AuGa₂ (P-3m1, #164) / DFT (PBEsol) (remark: doubtful) / mean Fermi velocity 10.83 10⁵ m/s
SrSn₂ (P6/mmm, #191), using the SrGa₂ cell parameters / DFT (PBEsol) (remark: doubtful) / mean Fermi velocity 6.297 10⁵ m/s